ruthenium metal (P6₃/mmc), Nb substituting for Ru at the basal ⟨a⟩ edge dislocation, Burgers vector 1/3⟨11-20⟩, line along ⟨1-100⟩, glide plane (0001), one defect per 9.3 Å of line by RPBE on PBEsol geometries (remark: the same calculation in r2SCAN missed its lab check in other metals) → binding energy to the dislocation (positive = attractive) 1.09 eV
Al(Me-amd)(CH₃)₂ adsorption on the Al/Ir-terminated (110) surface of IrAl, Me-amd: N,N'-dimethylacetamidinate by detailed balance with unit sticking on r2SCAN+rVV10//rev-vdW-DF2 (remark: the same calculation in rev-vdW-DF2 missed its lab check on binding energies) → log10(k_des/s⁻¹) at 200 °C -1.5, log10(k_des/s⁻¹) at 300 °C 2.4, log10(k_des/s⁻¹) at 400 °C 5.2
the reaction CHCCCH* → CHCCC* + H* on Mo(321) by rev-vdW-DF2 (remark: this method missed its lab check) → activation energy (Ea) relative to the adsorbed reactant state 0.61 eV, TS energy vs. gas-phase reactant -5.09 eV
scission of a free N₂H₂ molecule yielding two separate NH fragments, parent molecule: diazene by CCSD(T)//ωB97X-D3(BJ) (remark: not checked against measurements) → D_0 5.17 eV
O2 adsorbed on fluorinated β-Ga2O3(010), with 2.9 terminal F and 8.7 bridging F per nm², coverage 0.73 per nm², intact by r2SCAN+rVV10 (remark: not checked against measurements; the surface is metastable, as it has a lower form) → adsorption energy, defined as E(adsorbate/surface) − E(surface) − E(free adsorbate) -0.31 eV
gaseous VCl3(SH)⁻, anion of: trichloro(sulfanyl)vanadium by ωB97M-V//ωB97X-D3(BJ) → ground-state multiplicity 3
tungstenite (tungsten disulphide) (P6₃/mmc), complex formed by carbon at the sulfur position and carbon at the sulfur position, 2H polytype, at the measured lattice, charge 0, atom: W with 2 C at 2.03 Å and 4 S at 2.40 Å, 2.0 Å from the defect by r2SCAN ΔSCF (remark: such values missed their lab check, which had only other elements) → W 4f core-level binding energy shift from the defect-free crystal -0.45 eV, initial-state term of ΔEB(W 4f) (defective minus perfect crystal) -0.45 eV, final-state term of the W 4f CLS (referenced to the defect-free bulk) 0.00 eV
amorphous Al₂O₃ surface with an OH density of 7.2 nm⁻², reaction O-H* + MoOCl4 → O-MoOCl3* + HCl at a full inhibitor layer of acetic acid (bound by AcOH + OH* → C2H3O2* + H2O; 5.4 per nm²), less one molecule per cell,, 1.11 nm² cell by optB88-vdW//r2SCAN+rVV10 (remark: not checked against measurements; a surface atom is drawn up, over an unknown barrier; an unconfirmed saddle; one patch of a glass that a learned potential made; the reference layer relaxed to a lower form; the slab has a lower form) → ΔETS (vs. separated reactants) 0.77 eV, ETS − EIS, with the adsorbed state as initial state (IS) 1.76 eV, increase in TS energy caused by the inhibitor, relative to the uninhibited surface, each at its best site 1.97 eV
Mo(C₆H₆)₂ adsorbed on the clean Cu₂O(111) surface, coverage 0.81 per nm², reacted: split into MoC6H6O (with O from the surface, on O) and C6H6 (on Cu), 6 Mo-C bonds opened by HSE06-D3//r2SCAN+rVV10 (remark: not checked against measurements; other products may be lower) → energy change on reactive adsorption of the gas-phase molecule (negative if exothermic) -2.75 eV
cubic indium(III) phosphide (F-43m), indium vacancy, charge 0, spin 1/2, about Cs symmetry, nucleus: P with 3 P at 2.25 Å, part of the defect, 5.2 Å from the atom with the most spin by DD-PBE0 on HSE06 geometries (remark: a lower, rearranged state exists; the state is in doubt; rough, as it's sensitive to the k-mesh; the isotropic part lacks core polarization) → isotropic hfcc a(³¹P) 2.54 MHz, ³¹P anisotropic hyperfine coupling constant b (A∥ = a + 2b) 0.57 MHz
Pca2₁ Hf₀.₅Zr₀.₅O₂ with 12.5% La on cation sites, compensated by vacancies on 3.12% of O sites, (111) film at +2% biaxial strain, one quasi-random Hf14Zr14La4O62 cell, single domain, axis 1 the long one and 3 along the polarization as counted from fluorite by r2SCAN+rVV10 (remark: not checked against measurements; the polar phase is strongly distorted) → piezoelectric stress constant e33 -0.63 C/m², piezoelectric stress constant e31 -1.61 C/m², piezoelectric stress constant e32 -1.53 C/m², piezoelectric stress constant e15 -0.28 C/m², piezoelectric stress constant e24 0.56 C/m²
Al adatom on free-standing graphene with a tetravacancy (one C and its three nearest neighbours removed) by HSE06+rVV10 on r2SCAN+rVV10 geometries (remark: the same calculation in r2SCAN+rVV10 missed its lab check) → binding energy at the most stable site, relative to the free atom (positive = bound) 2.77 eV, ETS (through-sheet penetration, free atom = 0) -1.92 eV, most favourable site energy, adatom on the perfect sheet taken as zero -1.63 eV, saddle-point energy for permeation through the sheet, relative to an adatom on the pristine sheet -0.78 eV
SiHCl₂_ads → SiHCl_ads + Cl_ads on silicon-terminated TaSi₂(10-12) by optB88-vdW//rev-vdW-DF2 (remark: the same calculation in rev-vdW-DF2 missed its lab check) → activation energy (Ea) relative to the adsorbed reactant state 0.33 eV
Zr(NMe2)4 adsorbed on α-quartz SiO2(0001) with 9.7 geminal silanols per nm², coverage 0.70 per nm², intact by RPBE-D3//r2SCAN+rVV10 (remark: the same calculation in r2SCAN+rVV10 missed its lab check; at best metastable, as a reacted form is lower in r2SCAN+rVV10) → adsorption energy, defined as E(adsorbate/surface) − E(surface) − E(free adsorbate) -0.68 eV
amorphous In-Ga-Zn-O (In:Ga:Zn = 2:1:3), In atom (bonded to 6 O; 3.30 Å from the defect) at an O vacancy holding one H (charge -1; as H on metal; the missing O was bonded to 2 In and 1 Zn; nearest metals Zn at 1.8 Å, In at 2.1 Å, In at 2.3 Å, In at 3.3 Å and In at 3.4 Å) by DFT-r2SCAN (remark: such values missed their lab check, which had only other elements; a learned potential made the glass; metals trap two of the electrons, and in HSE06 such forms are almost never as stable as charge +1; includes a lasting rearrangement of the glass) → ¹¹⁵In C_Q -228 MHz, quadrupole asymmetry parameter η 0.81
amorphous In-Ga-Zn-O (In:Ga:Zn = 1:1:2), Zn atom (bonded to 4 O; 3.63 Å from the defect) at an O vacancy holding two H (charge 0; as two H on metals; the missing O was bonded to 3 In and 1 Zn; nearest metals In at 2.1 Å, Zn at 2.3 Å, In at 2.5 Å, In at 2.6 Å and Zn at 3.4 Å) by LAK on r2SCAN geometries (remark: such values missed their lab check; a learned potential made the glass; includes a lasting rearrangement of the glass) → C_Q(⁶⁷Zn) -23.7 MHz
polar Pca2₁ phase of HfO₂ with 3.12 cat.% La and 3.12 cat.% Ta, stress-free, one quasi-random Hf30LaTaO64 cell, lowest unconstrained path found for polarization reversal in 32 formula units by DFT (LDA) (remark: not checked against measurements) → ferroelectric switching barrier 58.3 meV per formula unit
O vacancy in the near-interface region of crystalline monoclinic HfO₂(001) on amorphous SiO₂, 1.5 Å into the monoclinic HfO2 from interface 1, total charge 0, reaction: the O vacancy + H2 → 2 H on its cations by HISS + transition-state theory with a kT/h prefactor (remark: one path at one site in one model; the H2 is bound to the site; not checked against measurements) → log10 kr (s⁻¹, ZPE-corrected, T = 125 °C) -6.8, log10 kr (s⁻¹, ZPE-corrected, T = 400 °C) 1.5
Ge(100)-(2×1) with one SH and one H coadsorbed on each dimer in a non-alternating arrangement along the row, Si atom (in C3H9Si; bonded to 3 C, and to S of the surface) of the adsorbed product of the step S-H* + SiMe3(NMe2) → S-SiMe3* + HNMe2, coverage 0.78 per nm² by HSE06 ΔSCF on r2SCAN+rVV10 geometries (remark: not checked against measurements; the product may have lower forms) → Si 2p3/2 core-level shift relative to Si bonded to N and 3 C in gas-phase SiMe3(NMe2) -0.42 eV
interstitial O near the a-SiO₂/a-InGaZnO₄ interface, 6.2 Å into the amorphous InGaZnO4 from interface 2, bonded to 1 In + 1 O + 1 Zn at charge +2, bonded to 2 Ga + 1 In + 1 Zn at charge -2 by TASK (remark: one site in one model; shallow levels aren't counted; includes a wider rearrangement of the stack; the defect moves or rebonds away from this site; its depth differs with its charge) → energetically favored charge state with the Fermi level at the top of the valence band of amorphous InGaZnO₄ 2 e, q(EF = E_CBM), a-InGaZnO₄ -2 e
Cu₃Al (Pmmn), Cu_Al–V_Al defect complex, with the a axis shorter than b by PBEsol + transition-state theory with r2SCAN vibrations (remark: the same calculation in r2SCAN missed its lab check on diffusion in compounds; its lowest form is Cu vacancy plus 2 × Cu on Al's site) → log10 of the defect diffusion coefficient along the a axis in cm²/s at 300 °C -11.7
gas-phase dissociative ionization e⁻ + SnEt2Cl2 → SnEtCl2⁺ + C2H5 + 2 e⁻ by B2GP-PLYP-D3(BJ)//ωB97X-D3(BJ) (remark: not checked against measurements) → thermochemical reaction threshold ΔE(0 K) 10.31 eV
gas-phase dissociation GaMeCl2⁻ → GaMeCl + Cl⁻ by ωB97M-V//ωB97X-D3(BJ) (remark: not checked against measurements) → reaction energy for dissociation at 0 K 1.92 eV
H at an interstitial site in amorphous In-Ga-Zn oxide (In:Ga:Zn = 1:3:6 at. ratio), 154-atom sample no. 4 by DD-PBE0 + transition-state theory with r2SCAN prefactors (remark: a learned potential made the glass; the activation energy is too high, to judge by measurements) → log10 D (cm²/s) at 100 °C, EF at the CBM, with trapping in charge state -1 -30.9, log10 D (cm²/s) at 200 °C, EF at the CBM, with trapping in charge state -1 -24.4, log10 D (cm²/s) at 300 °C, EF at the CBM, with trapping in charge state -1 -20.2, log10 D (cm²/s) at 400 °C, EF at the CBM, with trapping in charge state -1 -17.2
wurtzite AlN with Mg on 16.7% of the cation sites and Zr on 16.7% of the cation sites, (0001) film at +3% biaxial strain, one quasi-random Al32Mg8Zr8N48 cell, single domain by r2SCAN+rVV10 (remark: not checked against measurements) → piezoelectric stress constant e33 3.41 C/m², piezoelectric stress constant e31 -0.60 C/m², piezoelectric stress constant e15 -0.10 C/m², substrate-clamped piezoelectric coefficient (e31,f) -3.15 C/m²
N vacancy in a stack of monoclinic HfO2(010) between TiN(001) electrodes with 3.7 more O per nm², 4.2 Å inside the electrode from interface 1, at a site bonded to 6 Ti, 9.4×10¹³ per cm² by DFT-PBEsol (remark: one site in one model; includes a wider rearrangement of the stack; only its sign was checked against measurements) → ΔΦe, positive for increasing effective work function 0.09 eV
interstitial O in amorphous In-Ga-Zn oxide (In:Ga:Zn = 3:1:2), mean over sites, Fermi level at the conduction band minimum, against ½O2 by HISS (remark: a learned potential made the glass; not checked against measurements, and a related check on crystals missed) → energy required to form the defect in charge state 0 0.82 eV, energy required to form the defect in charge state -2 -1.42 eV
rearranged OH-terminated amorphous InGaZnO₄ after adsorption of 6.9 HCl/nm², 1.16 nm² cell by r2SCAN+rVV10 (remark: a rebuilt layer, which a real surface needn't reach; from a provisional projection; one patch of a glass that a learned potential made) → pre-modification mean ICOHP of the back bonds to O that survive, at surface Zn that becomes bonded to 1 added Cl -1.66 eV, post-modification mean ICOHP of surviving back bonds to O at surface Zn bonded to 1 added Cl -1.62 eV
isolated neutral Ne–Mn atom pair, lowest electronic state found, relative to the separate atoms by scalar-relativistic PBE0 (remark: not checked against measurements) → potential energy of interaction with the atoms 2.6 Å apart 0.213 eV, potential energy of interaction with the atoms 2.8 Å apart 0.125 eV, potential energy of interaction with the atoms 3 Å apart 0.069 eV, potential energy of interaction with the atoms 3.25 Å apart 0.030 eV
gas-phase DEA pathway from AlH₂(OSiH₃) to the fragment anion SiH₃O⁻ and its neutral counterpart AlH₂ by ωB97M-V//ωB97X-D3(BJ) (remark: not checked against measurements) → thermochemical reaction threshold ΔE(0 K) 2.68 eV
monoclinic zirconium dioxide (P2₁/c), rhodium at the zirconium position, net spin 2 μB at charge +1 and 1 μB at charge 0 by DFT-HSE06 (remark: such energies were too low in their lab check) → vertical luminescence energy for conduction-band electron capture, initial defect charge +1 3.37 eV, vertical photoionization energy for electron emission from charge state 0 5.03 eV
AlH₂Br* dissociation to AlHBr* + H* at the (110) surface of tungsten by rev-vdW-DF2 (remark: this method missed its lab check) → activation energy (Ea) relative to the adsorbed reactant state 0.02 eV, TS energy vs. gas-phase reactant -3.39 eV